crystal & symmetry & system & theory & remark & result \\
\hline
LiLuAg & P-62m & - & vdW-DF-cx & - & density of states within about 0.4 eV of the Fermi energy 0.760 states/eV per atom \\
tetragonal IrRuNi2Si2 & P4mm, tetragonal & - & PBEsol+SOC & - & density of states within about 0.4 eV of the Fermi energy 0.968 states/eV per atom; maximum atom-resolved spin moment 0.223 Bohr magnetons; largest orbital moment magnitude on any atom 0.014 Bohr magnetons \\
FeIn & Cmmm & - & DFT-HSE06 & - & density of states within about 0.4 eV of the Fermi energy 0.342 states/eV per atom; spin polarization around the Fermi energy -31.13 %; maximum atom-resolved spin moment 2.929 Bohr magnetons \\
GeSi5C5Sn & P3m1 & - & SCAN & - & density of states within about 0.4 eV of the Fermi energy 0.103 states/eV per atom \\
CsCl-type YIr & - & - & DFT (LDA) & - & density of states within about 0.4 eV of the Fermi energy 0.424 states/eV per atom \\
InSb-IV & Cmcm & +2.4% uniaxial strain along [100] & WC & - & density of states within about 0.4 eV of the Fermi energy 0.396 states/eV per atom \\
orthorhombic SrAgIn & Imm2, orthorhombic & - & vdW-DF-cx & - & density of states within about 0.4 eV of the Fermi energy 0.552 states/eV per atom \\
orthorhombic Rh6Cu3SnSi2 & Immm, orthorhombic & - & r2SCAN+SOC & - & density of states within about 0.4 eV of the Fermi energy 0.446 states/eV per atom \\
tetragonal CoPt4Cd & P4/mmm, tetragonal & - & DFT-PBEsol & - & density of states within about 0.4 eV of the Fermi energy 0.864 states/eV per atom; spin polarization around the Fermi energy -25.59 %; ω_max(Γ) of the simulation cell 246.1 cm^-1; maximum atom-resolved spin moment 1.999 Bohr magnetons \\
orthorhombic V2TiO5 & Cmcm, orthorhombic & constrained to the Al2TiO5 lattice & DFT-PBEsol & - & density of states within about 0.4 eV of the Fermi energy 0.650 states/eV per atom; spin polarization around the Fermi energy 75.01 %; maximum atom-resolved spin moment 1.352 Bohr magnetons \\
tetragonal Zr2TiSn & P4/mmm, tetragonal & - & DFT-PBEsol & - & density of states within about 0.4 eV of the Fermi energy 1.226 states/eV per atom; ω_max(Γ) of the simulation cell 223.1 cm^-1 \\
Ta5MoN6 & P-6 & - & DFT (LDA) & doubtful & density of states within about 0.4 eV of the Fermi energy 0.308 states/eV per atom \\